Computed values

Task: estimate the r²SCAN+rVV10 result for the band of the bend of SiH bonded to three Si (2 modes per cell) at the reacting site before the step Si-H* + B2H6 → Si-B2H5* + H2 on hydrogen-terminated silicon (100)-(2×1) with one hydrogen atom at each end of every dimer (simulation cell of 1.2 nm²).
Answer: harmonic wavenumber (intensity-weighted mean) 619 cm-1 and harmonic wavenumber with D in place of H 458 cm-1